crystal, space group, method, remark, Ga₄AlPAs₄–In₄AlPAs₄ mixing energy (Imm2 endmembers as reference) [meV per atom]
monoclinic AlGa₃InPAs₄, Cm, r2SCANh, doubtful: it includes the strain energy of another functional's geometry, 10.33